Simulation summary

Crystal; Space group; Case; Method; Remark; Mean atomic volume [A^3/atom]
GeC (germanium carbide); No. 156; -; r2SCAN; doubtful: the cell isn't fully relaxed; 11.9
In₄Al₂Sb₃As₃; No. 115; (001) in-plane biaxial strain of +2.4%; PBEsol; -; 30.1